Calculated properties

compound  space group  case  theory  remark  highest stable defect charge state [e]  lowest stable charge state [e]
ZrSiO$_4$  I4$_1$/amd, tetragonal  point defect $\mathrm{Cd_{Si}}$  HSE  a further charge may be stable  2  -2
tetragonal HfO$_2$  -  point defect $\mathrm{Ni_{Hf}}$  HSE  a further charge may be stable; this method missed its lab check  6  -4